{"compound": "Na₂As₂SeS₃", "space_group": "P1", "method": "DFT-HSE06", "calculated least direct gap [eV]": 1.88}